Calculated properties

## LaCu3O4 [Pm-3n], (211)-oriented surface
DFT-r2SCAN results
WF: 4.62 eV

## Mg2Hg [P6222], (11-21) surface
DFT-r2SCAN results
WF: 3.83 eV

## ZrNb13N [P4/mmm], (110)-oriented surface
DFT-r2SCAN results
WF: 4.42 eV

## Ni3Ge [I4/mmm], (110)-oriented surface, spin-paired calculation
DFT-r2SCAN results
WF: 4.74 eV

## Ti2Mo2C3 [C2/m], (201)-oriented surface
DFT-r2SCAN results
WF: 3.89 eV

## CuTe (copper(II) telluride) [Fm-3m], (211)-oriented surface
r2SCAN+rVV10 results
WF: 5.12 eV

## YCoC [Pmmm], (001)-oriented surface
DFT-r2SCAN results
WF: 2.86 eV

## MgCu2-type BaPd2, (331)-oriented surface
DFT-r2SCAN results
WF: 2.65 eV

## KBiO3 (potassium bismuthate) [R-3c], (01-12)-oriented surface
DFT-r2SCAN results
WF: 5.41 eV

## Ta3Ge [Cmcm], (130)-oriented surface
DFT-r2SCAN results
WF: 4.53 eV

## rutile niobium(IV) oxide [P42/mnm], (101)-oriented surface
r2SCAN+rVV10 results
WF: 3.95 eV

## Nd3GeS2 [Immm], (103)-oriented surface
DFT-r2SCAN results
WF: 2.91 eV